Computed values

AlCa₅ (#65) was studied in DFT-r2SCAN, where its hyperbolic bandwidth equals 0.00 eV and its average interband ε₂ between 800 and 2500 nm equals 34.
RhZn3 (P63/mmc) was studied in DFT-r2SCAN, where its hyperbolic bandwidth equals 0.00 eV and its average interband ε₂ between 800 and 2500 nm equals 21.
Ag₂NSr₄ (#139) was studied in DFT-r2SCAN, where its hyperbolic bandwidth equals 0.00 eV and its average interband ε₂ between 800 and 2500 nm equals 18.
Within DFT-r2SCAN, Au₂Cu₃La (#191) is found to have a hyperbolic bandwidth of 0.00 eV and an average interband ε₂ between 800 and 2500 nm of 31.
Within DFT-r2SCAN, Ge₂Mg₃ (#96) is found to have a hyperbolic bandwidth of 0.00 eV and an average interband ε₂ between 800 and 2500 nm of 49.
Within DFT-r2SCAN, Ba₂InRh (#38) is found to have a hyperbolic bandwidth of 0.00 eV and an average interband ε₂ between 800 and 2500 nm of 25.
Within DFT-r2SCAN, HfInZr₂ (#123) is found to have a hyperbolic bandwidth of 0.00 eV and an average interband ε₂ between 800 and 2500 nm of 49.
Within DFT-r2SCAN, CaCu₈In₃ (#160) is found to have a hyperbolic bandwidth of 0.00 eV and an average interband ε₂ between 800 and 2500 nm of 44.
InPt₂Sr₈ (#12) was studied in DFT-r2SCAN, where its hyperbolic bandwidth equals 0.00 eV and its average interband ε₂ between 800 and 2500 nm equals 28.
Within DFT-r2SCAN, GaIn₄Sr (#63) is found to have a hyperbolic bandwidth of 0.00 eV and an average interband ε₂ between 800 and 2500 nm of 71.
Within DFT-r2SCAN, AlGaPt₄Y₂ (#164) is found to have a hyperbolic bandwidth of 0.00 eV and an average interband ε₂ between 800 and 2500 nm of 38.
LaPd₅Sc₄ (#123) was studied in DFT-r2SCAN, where its hyperbolic bandwidth equals 0.00 eV and its average interband ε₂ between 800 and 2500 nm equals 32.
Within r2SCAN+rVV10, Bi₂In₄Sn₃ (#12) is found to have a hyperbolic bandwidth of 0.00 eV and an average interband ε₂ between 800 and 2500 nm of 91.
Ba₂InIrN (#123) was studied in r2SCAN+rVV10, where its hyperbolic bandwidth equals 0.00 eV and its average interband ε₂ between 800 and 2500 nm equals 36.
Within DFT-r2SCAN, Co₂MgY₂ (#127) is found to have a hyperbolic bandwidth of 0.00 eV and an average interband ε₂ between 800 and 2500 nm of 42.
Within DFT-r2SCAN, GdInPt₂ (#194) is found to have a hyperbolic bandwidth of 0.00 eV and an average interband ε₂ between 800 and 2500 nm of 36.
AuIn₂Sc (#123) was studied in DFT-r2SCAN, where its hyperbolic bandwidth equals 0.00 eV and its average interband ε₂ between 800 and 2500 nm equals 29.
Within DFT-r2SCAN, In₂LaNi₄Y (#25) is found to have a hyperbolic bandwidth of 0.00 eV and an average interband ε₂ between 800 and 2500 nm of 44.
Within DFT-r2SCAN, SrPt2CuGa (I-4m2) is found to have a hyperbolic bandwidth of 0.00 eV and an average interband ε₂ between 800 and 2500 nm of 30.
Cu₂Ga₂LaSc (#164) was studied in DFT-r2SCAN, where its hyperbolic bandwidth equals 0.00 eV and its average interband ε₂ between 800 and 2500 nm equals 30.
AsSb₂Zr₆ (#38) was studied in DFT-r2SCAN, where its hyperbolic bandwidth equals 0.00 eV and its average interband ε₂ between 800 and 2500 nm equals 35.
Within DFT-r2SCAN, CuAu2Ga2 (Cmc21) is found to have a hyperbolic bandwidth of 0.00 eV and an average interband ε₂ between 800 and 2500 nm of 56.
Within DFT-r2SCAN, AlAu₆Mg₈ (#148) is found to have a hyperbolic bandwidth of 0.00 eV and an average interband ε₂ between 800 and 2500 nm of 27.
Within DFT-r2SCAN, BiPd₂Y (#59) is found to have a hyperbolic bandwidth of 0.00 eV and an average interband ε₂ between 800 and 2500 nm of 36.